DFT results

[SevenNet-l3i5+D3(BJ) (machine-learned potential)] Sn2SiGeO8 (I-4m2): volume = 11.3 Å³ per atom
[DFT-r2SCAN] Ni4Te3SO4 (I4mm), spins antiparallel between neighbouring (110) planes: density of states within about 0.4 eV of the Fermi level = 0.455 states/eV per atom, spin polarisation near the Fermi level = 3.02 %, largest spin moment on one atom = 1.350 μB
[TASK] Al3N2As (R32): calculated smallest direct gap = 2.942 eV
[r2SCAN+D3(BJ)] C4H12F4O2Te2Sn2 (P-1): electron effective mass = 0.96 electron masses
[DFT-PBEsol] YRu4Si6 (I-42m): density of states within about 0.4 eV of the Fermi level = 0.365 states/eV per atom
[PET-MAD-S 1.6 (machine-learned potential)] AlInS2 (R-3m): shear modulus (Hill average) = 29.13 GPa, Young's modulus (Hill average) = 76.11 GPa, elastic constant C11 = 124.4 GPa, elastic constant C12 = 38.49 GPa, elastic constant C13 = 37.32 GPa, elastic constant C33 = 114.5 GPa
[DFT-PBEsol] Mg2Ge (Pnma), +1.6% biaxial strain in the (001) plane, other dimensions held: density of states within about 0.4 eV of the Fermi level = 0.223 states/eV per atom, energy relative to the unstrained cell = 3.888 meV/atom, mean in-plane stress, positive in tension = 1.886 GPa
[DFT-r2SCAN] KIn6 (Pm-3m): density = 3.697 g/cm³, mean distance to the nearest neighbour = 3.039 Å, lattice constant a = 6.889 Å, mean distance from the In site to its 5 nearest neighbours = 2.909 Å
[DFT-r2SCAN] FrCrS2 (R-3m), spin-parallel state: magnetic moment = 0.75 μB per atom
[PET-OMat-S (machine-learned potential)] copper aluminum diselenide (P4_2/m): bulk modulus = 11 GPa; vs observed: CuAlSe2 (chalcopyrite, I-42d): bulk modulus 84 GPa
[DFT-r2SCAN] CdGaSbSe (R3m): hole mass (harmonic mean over directions) = 0.097 m_e, shear modulus (Hill average) = 24.74 GPa, Young's modulus (Hill average) = 64.07 GPa, elastic constant C11 = 89.67 GPa, elastic constant C12 = 33.43 GPa
[MACE-MPA-0 (machine-learned potential)] CaNi2AlGa (I-4m2): shear modulus (Hill average) = 33.10 GPa, Young's modulus (Hill average) = 86.69 GPa, elastic constant C11 = 108.5 GPa, elastic constant C12 = 45.59 GPa, elastic constant C13 = 65.88 GPa, elastic constant C33 = 119.4 GPa